Q: What does ωB97X-D3(BJ) give for gaseous As(NMe2)2⁺ (singlet, cation of: bis(dimethylamido)arsenic)?
A: The As-N distance (center to ligand) is 1.749 Å and the N-As-N angle is 107 degrees.